Compound & Case & Method & Remark & Work function with the adsorbate [eV] \\
\hline
clean Pd(111) & reacted Mo(CO)6 (split into C5MoO5 (on Pd) and CO (on Pd)), surface concentration Γ = 0.95 nm⁻² & r²SCAN on r²SCAN+rVV10 geometries & other products may be lower & 5.83 \\